{"formula": "HfAuAl", "sg": "#187", "case": "neutral Al-site vacancy (V_Al), 36-atom host supercell", "xc": "HSE06", "remark": "doubtful", "average DOS within approximately ±0.4 eV of the Fermi level [states/eV per atom]": 0.404}
{"formula": "Ca₂Pt₂Ge", "sg": "#43", "case": "neutral Pt-site vacancy (V_Pt), 30-atom host supercell", "xc": "HSE12", "average DOS within approximately ±0.4 eV of the Fermi level [states/eV per atom]": 0.272}
{"formula": "WV₂O₆", "sg": "#136", "case": "Ir atom occupying a vanadium lattice site (Ir_V), 1 in every 8 substituted", "xc": "PBEsol", "average DOS within approximately ±0.4 eV of the Fermi level [states/eV per atom]": 0.504, "degree of spin polarisation around EF [%]": 41.90, "net spin magnetic moment per cell [Bohr magnetons]": 10.96, "largest on-site spin moment [Bohr magnetons]": 1.272}
{"formula": "Cr2GaC MAX phase", "sg": "P63/mmc", "case": "Sb substituting for Ga, 1 in 8", "xc": "MVS", "average DOS within approximately ±0.4 eV of the Fermi level [states/eV per atom]": 0.734, "degree of spin polarisation around EF [%]": 51.98, "net spin magnetic moment per cell [Bohr magnetons]": 29.09, "largest on-site spin moment [Bohr magnetons]": 2.114}
{"formula": "Ba2Mg4InGa3", "sg": "P-4m2", "case": "Zn substituting for In, 1 in 4", "xc": "HSE06", "average DOS within approximately ±0.4 eV of the Fermi level [states/eV per atom]": 0.531}
{"formula": "Ba₂YbB₂O₆Cl", "sg": "#11", "case": "neutral B-site vacancy (V_B) (site 1 of 2), 48-atom host supercell", "xc": "PBEsol", "average DOS within approximately ±0.4 eV of the Fermi level [states/eV per atom]": 1.398}
{"formula": "La₄AlSn₃", "sg": "#25", "case": "neutral La-site vacancy (V_La) (next to 1 Al and 6 Sn), 32-atom host supercell", "xc": "LDA", "average DOS within approximately ±0.4 eV of the Fermi level [states/eV per atom]": 0.816}
{"formula": "MgScNb2N4", "sg": "P2/m", "case": "neutral Sc vacancy, 32-atom cell", "xc": "r2SCAN-L", "average DOS within approximately ±0.4 eV of the Fermi level [states/eV per atom]": 0.325}